Within PBE, a (100)-oriented surface of PtNiGeSi in P2_1 (9.7 Å film) is found to have a work function φ of 4.66 eV.
Within PBE, a (110)-oriented surface of Ca2SrPBi in P4/mmm (12.3 Å film) is found to have a mean nearest-neighbor separation of 2.931 Å, a film thickness t from the outermost nuclear positions of 9.334 Å and a shortest nearest-neighbor distance of 2.699 Å.